Calculated properties

trigonal La6RhCo2 (11-20) surface [P-31m, trigonal], thickness t = 3.5 Å | HSE06 | density of states within about 0.2 eV of the Fermi energy 0.855 states/eV per atom
tetragonal Ti4CrGa3 [I4/mmm, tetragonal] | r2SCAN | density of states within about 0.4 eV of the Fermi energy 0.727 states/eV per atom
monoclinic NbW2S3Te2Se [Cm, monoclinic] | r2SCAN+D3(BJ) | density of states within about 0.4 eV of the Fermi energy 0.329 states/eV per atom | alloy formation enthalpy from the Cm parent compounds NbW2S3Te3 and NbW2S3Se3 5.414 meV atom⁻¹
orthorhombic Zr3IrN [Cmcm, orthorhombic], neutral V_{N}, 30 atoms per supercell | r2SCAN | average outward displacement of the defect's nearest neighbors 0.076 angstrom | maximum atomic displacement in the host lattice 0.103 angstrom
hexagonal LuAuIn (10-10) surface [P-62m, hexagonal], thickness t = 20.0 Å | r2SCAN | work function Φ 3.8 eV
monoclinic ScInN2 [Pm, monoclinic], Si_{In} (site 1 of 3), 1 out of 6 | r2SCAN | ΔE_sub 0.4 eV
tetragonal TiRh4Al3 [P4/mmm, tetragonal], neutral V_{Al} (site 3 of 3), 32 atoms per supercell | optB88-vdW | density of states within about 0.4 eV of the Fermi energy 0.396 states/eV per atom
orthorhombic PdF4 (1 0 0) surface [Fdd2, orthorhombic], thickness t = 13.8 Å | r2SCAN-L | EA 8.6 eV
tetragonal HfNi4P2 [P42/mnm, tetragonal], neutral P_{Ni}, 28-atom simulation cell, with respect to the elemental phases | r2SCAN | E_f 1.6 eV
orthorhombic MgCdZnSe3 (0 1 0) surface [Imm2, orthorhombic], thickness t = 8.3 Å | r2SCAN+D3(BJ) | surface formation energy 0.6 J m-2
cubic MgV4S8 (0 0 1) surface [F-43m, cubic], thickness t = 4.9 Å | HSE06 (remark: doubtful: the cells may be in different spin or electronic states, so their differences needn't come from the stated change) | E_vac − E_VBM 6.3 eV
trigonal Ge5Si11 [P3m1, trigonal], neutral V_{Si} (site 7 of 11), silicon-rich, 64 atoms/cell | r2SCAN (remark: doubtful: the cell, or its vacuum, may be too small for this result) | E_f 2.9 eV
orthorhombic NbVNi [Amm2, orthorhombic] | r2SCAN | length of lattice vector a 8.053 angstrom | cell length b 4.883 angstrom | c-axis length 8.444 angstrom
Zr6Ni2Si5Ge [P1], close pair | r2SCAN | length of lattice vector a 5.304 angstrom | cell length b 7.612 angstrom | c-axis length 12.37 angstrom | shortest Ge–Ge distance 2.562 angstrom
tetragonal Rh3Si [I4/mcm, tetragonal] | MACE-MPA-0 (machine-learned potential) | elastic stiffness c44 95.76 GPa | Poisson's ratio from the Hill-averaged bulk and shear moduli 0.336 | aggregate compressional wave velocity V_P 5.803 km s⁻¹ | v_t (polycrystal) 2.882 km s⁻¹ | Θ_D (elastic) 402.6 K
FeCo2Ga [Fm-3m], Zn substituting for Fe, 1 in 8 | optB86b-vdW (remark: doubtful: it includes the strain energy of another functional's geometry) | ΔE_sub 0.3 eV
monoclinic ZrTa5Mo6 [C2/m, monoclinic], neutral V_{Mo} (14-fold site), 24-atom simulation cell, with respect to the elemental phases | SevenNet-l3i5 (machine-learned potential) | E_f 2.6 eV
tetragonal Zn4SSePo2 [I-42m, tetragonal] | HSE06 | calculated VBM–CBM gap 1.0 eV
tetragonal SrRh2SiAs [I4mm, tetragonal], neutral H_{i}, 25 atoms per supercell | r2SCAN | maximum atomic displacement in the host lattice 0.094 angstrom
orthorhombic Ba2GaAsP (1 0 0) surface [Pmmn, orthorhombic], thickness t = 4.3 Å | PBEsol | work function Φ 3.0 eV
tetragonal ThNiSi (1 0 0) surface [I41md, tetragonal], thickness t = 8.1 Å | HSE06 | work function Φ 3.8 eV
monoclinic Cs3NaPb4 [P21/m, monoclinic], As_{Pb} (5-fold site), 1 out of 16 | r2SCAN | length of lattice vector a 7.385 angstrom | cell length b 10.96 angstrom | c-axis length 9.521 angstrom | average of the 5 shortest interatomic distances from the doping site 3.171 angstrom | per-atom volume change ΔV/V_0 -2.188 %
Sr2NiCuP2 [P-6m2], (11-20) surface, 9.9 Å film | HSE06 | density of states within about 0.2 eV of the Fermi energy 0.291 states/eV per atom
orthorhombic Ca2PtO4 (1 0 0) surface [Pbam, orthorhombic], thickness t = 5.7 Å | r2SCAN+rVV10 | E_vac − E_VBM 4.1 eV